{"compound": "reaction Ru(C6H6)(chd)* → Ru(cyclo[CCHCHCHCHCH])(chd)* + H* on Ru(0001) precovered with 3.8 NH per nm²", "system": "1.59 nm² cell, chd: 1,3-cyclohexadiene", "method": "harmonic transition-state theory on r2SCAN+rVV10//rev-vdW-DF2", "remark": "the same calculation in rev-vdW-DF2 missed its lab check on clean surfaces' barriers; may be too fast, as any rise to the separated fragments isn't counted", "log10 of the forward rate constant in s⁻¹ (200 °C)": 5.2, "log10 of the forward rate constant in s⁻¹ (300 °C)": 6.6, "log10 of the forward rate constant in s⁻¹ (400 °C)": 7.6}
{"compound": "Mo–O bond scission in MoO* to give Mo* and O* on C-modified Mo(110) (7.1 C adatoms per nm²)", "system": "in-plane cell area 1.12 nm²", "method": "harmonic transition-state theory on r2SCAN+rVV10//rev-vdW-DF2", "remark": "the same calculation in rev-vdW-DF2 missed its lab check on clean surfaces' barriers; the surface itself rearranges; the layer rearranges into a higher form than its reference, and a lower one may exist; the layer has a lower arrangement that the search missed; the search may have missed a lower arrangement of the layer; may include a further rebuilding of the surface; only an estimate, as no saddle converged", "log10 of the forward rate constant in s⁻¹ (200 °C)": 2.9, "log10 of the forward rate constant in s⁻¹ (300 °C)": 4.7, "log10 of the forward rate constant in s⁻¹ (400 °C)": 6.0}